First-principles data

1. cubic HoPd3S4 (Pm-3n, #223): DFT (r2SCAN) Fermi-level DOS projected onto Ho 5d orbitals (per eV per Ho atom) 0.025, Fermi-level DOS projected onto Pd 4d orbitals (per eV per Pd atom) 0.51, Fermi-level DOS projected onto S 3p orbitals (per eV per S atom) 0.31
2. RbPt2O3 (R-3m): DFT (r2SCAN) d_NN(Pt–O) 2.04 Å, d_NN(Rb–O) 2.95 Å
3. RbAgZrCl6 (P-31c): DFT (r2SCAN) r²SCAN energy gap without spin-orbit interaction 2.73 eV
4. HfV2H4 (I41/a): DFT (r2SCAN) ratio of absorption cross-section to particle volume for a small sphere suspended in water at wavelengths of 400 to 700 nm 15 μm²/μm³, ratio of absorption cross-section to particle volume for a small sphere suspended in water at wavelengths of 700 to 1350 nm 4.6 μm²/μm³